DFT results

| compound | space group | case | theory | remark | result |
|---|---|---|---|---|---|
| Ge₂MnSe₄ | No. 166 | - | BEEF-vdW | - | density of states N(E) averaged over approximately EF ± 0.4 eV 0.379 states/eV per atom; spin polarization around the Fermi energy 45.12 %; highest spin magnetic moment among all atomic sites 3.485 μB |
| FeCo2NiB4 | Pm | Cr substituting for Fe, 1 in 4 | HSE06 | - | density of states N(E) averaged over approximately EF ± 0.4 eV 0.141 states/eV per atom |
| ScI₃ | - | two-dimensional (2D) nanosheet | r²SCAN | - | CBM depth below vacuum 4.04 eV |
| Zr₇C₂N₅ | No. 12 | neutral nitrogen-on-carbon antisite defect (N_C), relative to the pure elements, supercell of 42 atoms | HSE06 | doubtful: it includes the strain energy of another functional's geometry | energy of formation -1.66 eV |
| Sr2SnS3 | C2/c | (110) surface, 10.8 Å film | PBEsol | - | E_surf 0.63 J/m^2 |
| scheelite-type CsTcO4 | I41/a | (001) surface, 3.5 Å film | MACE-MPA-0 (machine-learned potential) | doubtful | E_surf 0.21 J/m^2 |
| Ti₃Al | No. 194 | substitutional antimony impurity at the titanium site (Sb_Ti), 1/18 substitution | r²SCAN+rVV10 | - | computed gap between the highest occupied and lowest unoccupied levels 0.000 eV |
| HfZrSe₂Te₂ | No. 6 | two-dimensional (2D) nanosheet, 1 layer thick | MVS | - | valence band maximum below the vacuum level 5.33 eV |
| U2Co2Sn | P4/mbm | (100) surface, 7.2 Å film | LDA | - | work function 3.41 eV |
| MgFe6Ge4 | R-3m | (0001) surface, 6.5 Å film | r²SCAN | - | E_surf 1.53 J/m^2 |
| Ni₃Au₃InSn₅ | No. 156 | neutral gold vacancy (V_Au) (site 1 of 3), simulation box of 36 atoms | r²SCAN | - | mean outward displacement of first-shell atoms from the defect site -0.084 Å; maximum displacement of a host atom from its unrelaxed position 0.109 Å |
| Fe₃Pt₄Ni₄ | No. 71 | - | r²SCAN | - | unit-cell edge length a 2.692 Å; lattice parameter b 3.557 Å; unit cell dimension c 29.58 Å; mass per unit volume 13.86 g/cm3; ⟨dNN⟩ 2.555 Å; mean Fe–neighbor distance (12 nearest neighbors) 2.641 Å |
| Y₂Au₂ZnHg₂ | No. 8 | - | HSE12 | - | density of states N(E) averaged over approximately EF ± 0.4 eV 0.375 states/eV per atom; ΔH_mix relative to Y₂Au₂Zn₃ (C2/m) and Y₂Au₂Hg₃ (C2/m) -7.843 meV atom⁻¹ |
| ScRhZn₄ | No. 216 | neutral scandium vacancy (V_Sc), relative to the pure elements, supercell of 24 atoms | LDA | - | energy of formation 5.13 eV |
| D019 MoCo₃ | - | substitutional rhodium impurity at the molybdenum site (Rh_Mo), 1/6 substitution | BEEF-vdW | doubtful: it includes the strain energy of another functional's geometry | ΔE_sub 0.87 eV |
| CaY₂In₉ | No. 123 | neutral oxygen in an interstitial position (Oᵢ), simulation box of 24 atoms | r²SCAN | - | density of states N(E) averaged over approximately EF ± 0.4 eV 0.392 states/eV per atom |
| Ag₅Al₄ | No. 139 | neutral aluminum vacancy (V_Al), aluminum-rich, 27 atoms/cell | PBEsol | - | energy of formation 0.30 eV |
| Nb₂CSe₂ | No. 164 | neutral niobium self-interstitial (Nbᵢ), simulation box of 35 atoms | r²SCAN+rVV10 | - | maximum displacement of a host atom from its unrelaxed position 0.085 Å |
| Co₂AgCu₂ | No. 156 | substitutional lithium impurity at the silver site (Li_Ag) (site 2 of 2), 16.7% Li doping | PBEsol | - | unit-cell edge length a 2.561 Å; unit cell dimension c 21.01 Å; mean dopant-site bond length (CN = 12) 2.680 Å; relative change in volume per atom -1.748 % |
| (100)-oriented InSnBi surface | No. 107 | 9.0 Å thick film | PBEsol | doubtful | density of states N(E) averaged over approximately EF ± 0.2 eV 0.503 states/eV per atom |
| Sr₃Zn₃Si₂Ge | No. 155 | - | PET-OMat-S (machine-learned potential) | - | shear sound speed (polycrystalline) 2.805 km/s; Debye temperature derived from elastic moduli 317.0 K |
| Mg4Ag5Zn | - | (110) film, about 9 Å thick, with In for the outermost Mg | PBEsol | - | work function 4.48 eV |
| La2Cu3GaGe4 | P-4m2 | neutral Cu-on-Ge antisite (site 1 of 3), 30-atom cell | HSE06 | - | density of states N(E) averaged over approximately EF ± 0.4 eV 0.238 states/eV per atom |
| (110)-oriented ordered Sn₀.₈Ge₀.₂Te surface | No. 79 | 13.9 Å thick film | r²SCAN | - | CBM depth below vacuum 3.55 eV |